Compound	Symmetry	System	Functional	Remark	Result
CuPt-type In0.5Ga0.5P(11-20) slab	-	film thickness 6.0 Å	DFT (LDA)	doubtful: it includes the strain energy of another functional's geometry	surface formation energy 0.9 J m⁻²
Ag3In2BiO6	C2/m	Ti substituting for In, 1 in 6	DFT-PBEsol	-	computed largest gap near EF 1.786 eV; computed gap between the highest occupied and lowest unoccupied levels 0.000 eV